[SevenNet-l3i5 (machine-learned potential)] orthorhombic Co3PtPdNi7 in Pmmm (remark: without LO-TO splitting): top zone-centre optical mode = 301 cm-1
[DFT-PBEsol] cubic Ca2BiTaO6 in Fm-3m (remark: without LO-TO splitting): top zone-centre optical mode = 855 cm-1
[PET-OMat-S (machine-learned potential)] monoclinic NiPt2PdSi4 in Pm (remark: without LO-TO splitting): top zone-centre optical mode = 412 cm-1
[PET-MAD-S 1.6 (machine-learned potential)] monoclinic La2Au2Cu in C2/m (remark: without LO-TO splitting): top zone-centre optical mode = 171 cm-1
[DFT-PBEsol] orthorhombic Ni3AgCu2Al2 in Pmmm (remark: without LO-TO splitting): top zone-centre optical mode = 317 cm-1
[DFT-PBEsol] tetragonal ZnAl2SnN4 in I-42m (remark: without LO-TO splitting): top zone-centre optical mode = 668 cm-1
[SevenNet-l3i5 (machine-learned potential)] cubic W2CrMn in Fm-3m (remark: without LO-TO splitting): top zone-centre optical mode = 235 cm-1
[SevenNet-0 (machine-learned potential)] monoclinic ZnSbSe2I in C2/m (remark: doubtful: it relaxed to a cell whose proportions differ from the given one's by over 8%; without LO-TO splitting): top zone-centre optical mode = 197 cm-1